r2SCANh run on AlZnLiP2 (I212121) finished: computed band-gap energy = 2.07 eV
r2SCAN's bands fitted to HSE06's (with spin-orbit coupling) run on CaAl2Si2-type BaMg2As2 (P-3m1), temperature: 300, bands: hse06, carriers: holes, doping: 19 finished: E_g of the adopted band structure in HSE06 with spin-orbit interaction = 1.57 eV
r2SCAN run on La2Ga3AlN6 (P1) finished: ε_∞ = 6.13, lowest optical phonon frequency ω_opt(Γ) = 93 cm⁻¹, highest phonon frequency at Γ with the non-analytical term correction = 755 cm⁻¹, mean wavenumber of the polar vibrational modes = 190 cm⁻¹
HSE06 run on CaPb4Te5 (I4/mmm) finished: computed smallest valence-to-conduction band separation at the same k-point = 1.44 eV
r2SCAN run on (102)-oriented Al3InP4 surface (I-42m) finished: ionisation energy = 5.88 eV
r2SCAN's bands fitted to HSE06's (with spin-orbit coupling) run on WScB4 (Cmmm), temperature: 600, bands: hse06, doping: 20 finished: HSE06+SOC band gap of the bands used (negative for band overlap) = -0.23 eV
r2SCAN run on tin sesquiselenide (R-3) finished: formation energy per atom = -0.33 eV/atom
r2SCAN run on ZnMg2F6 (P42/mnm) finished: net magnetic moment μ = 0.00 μB per atom
Eliashberg theory (on r2SCAN's linear response, with PBEsol's spin-orbit correction) run on Sc4As3Te (Cmmm) finished: Sommerfeld constant from r2SCAN with any spin-orbit coupling correction included = 5.95 mJ/(mol K²), T_c (anisotropic Eliashberg, r2SCAN, any SOC correction included) = 0.0 K, electron-phonon coupling strength = 0.18, T_c (iso. Eliashberg, r2SCAN, incl. any SOC correction) = 0.0 K, r2SCAN λ⟨ω²⟩ with spin-orbit correction where applied = 104 meV², logarithmic average phonon frequency ω_log = 21.9 meV
PBEsol run on AlSiCN (P3m1) finished: density ρ = 3.23 g/cc, signed distance to the hull of all other phases (positive above) = 34 meV per atom
r2SCAN run on TaCa2Si6N11 (P4bm) finished: bulk elastic modulus = 131 GPa
r2SCAN run on Nb3ScO6 (P-62m) finished: shear modulus = 103 GPa, Young's modulus = 259 GPa